| Compound | Case | Functional | Remark | Shortest O–Ti bond [Å] | Longest O–Ti bond length [Å] | Length of the O-Si bond to the adsorbed species [Å] |
|---|---|---|---|---|---|---|
| hydroxylated anatase TiO2(001) surface (4.7 terminal OH/nm²) | surface O atom (bonded to 2 Ti, and to Si of the adsorbate; 0.7 Å below the adsorbate-free surface's top heavy atom) beside intact adsorbed Si(nPr)Cl3, adsorbate coverage of 0.78 per nm² | r2SCAN+rVV10 | the real surface's full reconstruction is left out | 2.04 | 2.14 | 1.66 |